{"formula": "CuPt-ordered GaP₀.₅As₀.₅", "xc": "PET-OMat-S+D3(BJ) (machine-learned potential)", "B_0 [GPa]": 75}